Computed values

Formula	Space group	System	Theory	Remark	Result	expt.
YAg2Cd	Fm-3m	-	r2SCAN	-	average DOS within approximately ±0.2 eV of the Fermi level 0.620 states/eV per atom; Fermi-surface average of v_F 5.559 10⁵ m/s	-
TiTaC2	P4/mmm	-	LDA	-	average DOS within approximately ±0.2 eV of the Fermi level 0.290 states/eV per atom; Fermi-surface average of v_F 6.867 10⁵ m/s	-
Pb3NBi	Pm-3m	-	PBEsol	doubtful	average DOS within approximately ±0.2 eV of the Fermi level 0.476 states/eV per atom	-
Li5Zn2	R-3m	-	PBEsol	-	average DOS within approximately ±0.2 eV of the Fermi level 0.434 states/eV per atom	-
rock-salt LaP	-	-	LDA (VWN)	-	average DOS within approximately ±0.2 eV of the Fermi level 0.098 states/eV per atom	-
L12 Pt3In	Pm-3m	-	PBEsol	-	average DOS within approximately ±0.2 eV of the Fermi level 0.741 states/eV per atom; Fermi-surface average of v_F 3.963 10⁵ m/s; direction-averaged Drude plasma frequency 4.936 eV; orientation-averaged ρλ product 9.453 10⁻¹⁶ Ω m²	-
hcp Zn	P63/mmc	-	MS2	-	average DOS within approximately ±0.2 eV of the Fermi level 0.185 states/eV per atom; Fermi-surface average of v_F 14.93 10⁵ m/s	-
AgAl3	Pm-3m	-	PBEsol	-	average DOS within approximately ±0.2 eV of the Fermi level 0.344 states/eV per atom; Fermi-surface average of v_F 12.89 10⁵ m/s; arithmetic mean of the Voigt and Reuss shear moduli 23.34 GPa; E_Hill 64.53 GPa; C11 152.3 GPa; C12 61.02 GPa	-
In2PAs	R-3m	-	PBE	-	average DOS within approximately ±0.2 eV of the Fermi level 0.529 states/eV per atom; Fermi-surface average of v_F 6.986 10⁵ m/s	-
LuPd3	Pm-3m	-	PBEsol	doubtful	average DOS within approximately ±0.2 eV of the Fermi level 0.599 states/eV per atom	-
TiAlN2	P4/mmm	-	LDA	-	average DOS within approximately ±0.2 eV of the Fermi level 0.251 states/eV per atom; Fermi-surface average of v_F 6.740 10⁵ m/s; arithmetic mean of the Voigt and Reuss shear moduli 204.7 GPa; E_Hill 497.3 GPa; C11 602.5 GPa; C12 134.8 GPa	Ti0.5Al0.5N (alloy): Young's modulus 450 GPa (film, sputtered coating, approximate value, residual stress -1.5 GPa)
LaCu2	P6/mmm	-	WC	-	average DOS within approximately ±0.2 eV of the Fermi level 0.586 states/eV per atom; Fermi-surface average of v_F 5.638 10⁵ m/s; C12 87.81 GPa; C13 60.54 GPa	-
D022 VAl3	-	at 3 GPa	LDA	doubtful	average DOS within approximately ±0.2 eV of the Fermi level 0.195 states/eV per atom	-
TiPd2	I4/mmm	-	PBEsol	-	average DOS within approximately ±0.2 eV of the Fermi level 0.691 states/eV per atom; Fermi-surface average of v_F 3.303 10⁵ m/s; direction-averaged Drude plasma frequency 4.482 eV; Drude plasma frequency for light polarized in the basal plane 4.990 eV; c-axis Drude plasma frequency 3.233 eV; orientation-averaged ρλ product 11.14 10⁻¹⁶ Ω m²	-
TaW2	I4/mmm	-	PBEsol	-	average DOS within approximately ±0.2 eV of the Fermi level 0.394 states/eV per atom; Fermi-surface average of v_F 8.074 10⁵ m/s; arithmetic mean of the Voigt and Reuss shear moduli 129.4 GPa; E_Hill 337.1 GPa; C11 480.8 GPa; C12 189.7 GPa	-
L10 NiCu	P4/mmm	-	r2SCAN	doubtful	average DOS within approximately ±0.2 eV of the Fermi level 1.009 states/eV per atom	-
ZrGa2Al	Fm-3m	on the lattice of ZrCu2Al	AM05	-	average DOS within approximately ±0.2 eV of the Fermi level 0.852 states/eV per atom; Fermi-surface average of v_F 4.658 10⁵ m/s	-
Ti2TaRu3	P4/mmm	-	LDA+SOC	doubtful	average DOS within approximately ±0.2 eV of the Fermi level 0.552 states/eV per atom	-
rock-salt LaAs	Fm-3m	-	PBEsol	doubtful	average DOS within approximately ±0.2 eV of the Fermi level 0.111 states/eV per atom	-
TaGa3	I4/mmm	-	r2SCAN	-	average DOS within approximately ±0.2 eV of the Fermi level 0.158 states/eV per atom	-
fcc Pt	-	-	PBEsol	-	average DOS within approximately ±0.2 eV of the Fermi level 1.784 states/eV per atom; Fermi-surface average of v_F 4.430 10⁵ m/s; direction-averaged Drude plasma frequency 8.838 eV; orientation-averaged ρλ product 3.474 10⁻¹⁶ Ω m²	plasma energy 5.15 eV (fcc, optical)
KCuP	P63/mmc	-	PBEsol+D3	-	average DOS within approximately ±0.2 eV of the Fermi level 0.630 states/eV per atom	-
Pt2Ga3	P-3m1	-	r2SCAN	-	average DOS within approximately ±0.2 eV of the Fermi level 0.228 states/eV per atom; direction-averaged Drude plasma frequency 5.451 eV; Drude plasma frequency for light polarized in the basal plane 6.013 eV; c-axis Drude plasma frequency 4.101 eV; orientation-averaged ρλ product 15.26 10⁻¹⁶ Ω m²; ab-plane ρ × λ 12.72 10⁻¹⁶ Ω m²	-
NiSe	P63/mmc	on the lattice of NiS	RPBE	-	average DOS within approximately ±0.2 eV of the Fermi level 0.554 states/eV per atom; maximum local spin moment 0.000 μ_B	-